With DFT-r2SCAN, we obtain for Rb2KMg3H9 (R-3m) a mass that the first step gives off as H2 of 0.69 %.

Calculations on AlSrH<sub>5</sub> (Pbcm, #57) with DFT-r2SCAN yield a mass that the first step gives off as H2 of 1.26 %.

With DFT-r2SCAN, we obtain for MgSr<sub>2</sub>H<sub>6</sub> (P-3m1, #164) a mass that the first step gives off as H2 of 0.98 %.

With DFT-r2SCAN, we obtain for NiSrH<sub>6</sub> (R-3m, #166) a mass that the first step gives off as H2 of 1.32 %.

With DFT-r2SCAN, we obtain for Na2H(BH4) (R3m) a mass that the first step gives off as H2 of 3.53 %.

With DFT-r2SCAN, we obtain for rhombohedral PtBaH₆ (R3̄m) a mass that the first step gives off as H2 of 0.60 %.

With DFT-r2SCAN, we obtain for Ni<sub>3</sub>MgH<sub>6</sub> (R3, #146) a mass that the first step gives off as H2 of 1.46 %.

Calculations on Li2B12H12 (Fm-3) with DFT-r2SCAN yield a mass that the first step gives off as H2 of 7.77 %.

Calculations on BaMgH4 (Cmcm) with DFT-r2SCAN yield a mass that the first step gives off as H2 of 0.61 %.

Calculations on Nb<sub>5</sub>H<sub>4</sub> (I4/m, #87) with DFT-r2SCAN yield a mass that the first step gives off as H2 of 0.07 %.

Calculations on V<sub>2</sub>HfH<sub>4</sub> (I4<sub>1</sub>/a, #88) with DFT-r2SCAN yield a mass that the first step gives off as H2 of 0.18 %.

With DFT-r2SCAN, we obtain for CaLiH<sub>3</sub> (R-3c, #167) a mass that the first step gives off as H2 of 2.01 %.